DFT results

r²SCAN gives Ba3Rh4Ga4 (I-43m) a colour CIELAB (L*) of 71, a colour CIELAB (a*) of 13, a colour CIELAB (b*) of -5 and a colour CIELAB (C*) of 14.